Simulation summary

According to AM05, SnPt₁₀Ge in P1̄ (remark: doubtful: it includes the strain energy of another functional's geometry) has an E_form of -0.16 eV atom⁻¹. At the DFT-HSE06 level, VAg₃Te₄ in P4̄3m shows an E_form of -0.26 eV atom⁻¹. According to DFT-PBEsol, Ge₃SSeTe in Cm has an E_form of -0.19 eV atom⁻¹. According to optB86b-vdW, InPd₂Zr in P6₃/mmc has an E_form of -0.63 eV atom⁻¹. According to DFT-PBEsol, MgCdHg2S4 in Cm has an E_form of -0.61 eV atom⁻¹. According to PBEsol+D3(BJ), Ga₄TeSeS₂ in Cm has an E_form of -0.58 eV atom⁻¹. According to DFT-PBEsol, SnZnPbS₃ in P3m1 has an E_form of -0.48 eV atom⁻¹. At the PET-MAD-S 1.6+D3(BJ) (machine-learned potential) level, Cu₂NaPSe₄ in I4̄2m shows an E_form of -0.42 eV atom⁻¹. According to PET-OMat-S (machine-learned potential), GaZr₂P in Cmcm has an E_form of -1.03 eV atom⁻¹. At the DFT-r2SCAN level, V8Pd in I4/mmm shows an E_form of -0.11 eV atom⁻¹. According to r2SCAN-L, CdBi2Te2Se2 in C2 (remark: doubtful: it includes the strain energy of another functional's geometry) has an E_form of -0.28 eV atom⁻¹. According to r2SCAN-L, Ga₃BN₃As in P3m1 has an E_form of -0.16 eV atom⁻¹. According to DFT-PBEsol, Sr₄GeSeI₂ in P2/m has an E_form of -1.47 eV atom⁻¹. According to PET-OMAD-S (machine-learned potential), Cu2HgIn2S5 in Cm has an E_form of -0.44 eV atom⁻¹. At the DFT (LDA) level, Hg₂As₃Br in C2/c shows an E_form of -0.36 eV atom⁻¹. At the DFT-HSE06 level, IrRuCu2Al4 in Cmm2 (remark: doubtful: it includes the strain energy of another functional's geometry) shows an E_form of -0.71 eV atom⁻¹. According to DFT-PBEsol, TiSiO₄ in Cmmm has an E_form of -2.90 eV atom⁻¹. At the DFT (LDA) level, Zn₂ScY in P4/mmm shows an E_form of -0.38 eV atom⁻¹. At the DFT (LDA) level, Ag2HgGeSSe3 in Cm (remark: doubtful: it includes the strain energy of another functional's geometry) shows an E_form of -0.15 eV atom⁻¹. According to DFT-PBEsol, In₂Al₂PAs₃ in C2/m has an E_form of -0.14 eV atom⁻¹. At the BEEF-vdW level, Nb₂TaSiC₄ in P3m1 shows an E_form of 0.04 eV atom⁻¹. According to DFT-PBEsol, Cd₇S₂Se₂Te₃ in C2/m has an E_form of -0.38 eV atom⁻¹. At the DFT-PBEsol level, CuYTe₂ in P3̄m1 shows an E_form of -0.84 eV atom⁻¹. According to DFT-HSE06, SnHg₂GeAs₄ in I4̄2m has an E_form of -0.02 eV atom⁻¹.